YPtSb(210) surface (space group F-43m, No. 216)
functional: r2SCAN
surface energy per unit area: 1.3 J/m²

TlAg6F12 (space group R-3, No. 148)
functional: r2SCAN
largest atomic magnetic moment: 0.32 Bohr magnetons
μ_0M: 0.12 T
E(lowest non-FM order) − E(FM): 3 meV per magnetic atom

Ga2SbAs (space group I-42d, No. 122)
functional: HSE06+D3
highest Γ-point phonon frequency without LO–TO splitting (HSE06): 273 1/cm
HSE06 IR intensity ratio I_max/ΣI: 38 %
integrated molar absorption coefficient of the strongest IR line at the HSE06 level: 219 km/mol per formula unit
HSE06 total integrated infrared absorption intensity per unit volume: 5.81 km/mol per Å³
position of the strongest IR peak (HSE06): 273 1/cm

B1 ScS
functional: r2SCAN
Allen-Dynes logarithmic average frequency ω_ln calculated with the r2SCAN functional: 16.2 meV
defect-free London length λ_L with the r2SCAN functional: 40 nm
clean-limit coherence length (r2SCAN): 66 nm
relative spread of the superconducting gap Δ_k across the Fermi surface in r2SCAN: 54 %
electron–phonon coupling constant times mean square phonon energy in r2SCAN: 324 meV²

ZrReSi (space group P-62m, No. 189)
functional: the Boltzmann equation for a metal (on r2SCAN's electron-phonon coupling, with PBEsol's spin-orbit correction)
electron λ_mfp (300 K, r2SCAN, any SOC correction applied): 6.3 nm
ρ_ph(300 K) from r2SCAN with any SOC correction: 60.20 μΩ-cm
r2SCAN resistivity of a square wire of width 8 nm at 300 K, including any spin-orbit correction: 40.6 μΩ-cm
electron mean free time in the Drude model at 300 K: 17.33 fs
resistivity anisotropy ρ_max/ρ_min (r2SCAN, with any spin-orbit correction): 3.93
phonon-limited resistivity at 300 K along the most conductive direction (r2SCAN, with any spin-orbit correction): 30.29 μΩ-cm

Ba4Bi2O (space group I4mm, No. 107)
functional: r2SCAN
lattice thermal conductivity along the most conductive direction at 300 K (BTE, r2SCAN): 1.47 W/m·K

Ba2ScAs2 (space group Ibam)
functional: r2SCAN
plasma frequency anisotropy ω_p,mid/ω_p,max along the principal axes: 0.98
planar-surface α_s: 73 %
visible light transmittance of a film 10 nm thick: 65 %
Q_LSP (−ε′/ε″) at 633 nm: 0.00
reflectance (633 nm): 24 %
polarization-dependent reflectance difference (633 nm): 8 points

ScMg2Zn (space group I4/mmm, No. 139)
functional: r2SCAN, with independent particles
film extinction coefficient at 193 nm: 1.95
film RI at 193 nm: 0.48
thickness giving an optical density (OD) of 3 at a wavelength of 193 nm: 61 nm

Ca3MgTe4 (space group Cmmm, No. 65)
functional: r2SCAN
lattice thermal conductivity along the most conductive direction at 300 K (BTE, r2SCAN): 3.96 W/m·K

Ti2ZnC (space group P63/mmc)
functional: isotropic Eliashberg theory in r2SCAN
superconducting transition temperature from isotropic Eliashberg theory: 0.4 K

CsSmO2 (space group P6_3/mmc, No. 194)
functional: r2SCAN
remark: 4f levels left out
calculated E_gap: 3.4 eV

SrIn2P2 (space group P63/mmc)
functional: G0W0@r2SCAN (with r2SCAN's spin-orbit coupling added)
calculated min. direct gap (G0W0, incl. SOC): 1.12 eV
calculated G0W0+SOC direct–fundamental gap difference: 0.00 eV